{"formula": "O vacancy with added 2 H near the interface of amorphous Al2O3 on ZnO(11-20)", "case": "0.5 Å from interface 1 on the ZnO side", "xc": "HISS", "remark": "one site in one model; the passivant doesn't stay bonded at the defect; a nearby site is lower; a lower state of another sort isn't counted; the same calculation in HSE06 missed its lab check", "energy of the +4/+2 transition level relative to the valence-band edge of ZnO [eV]": 1.82}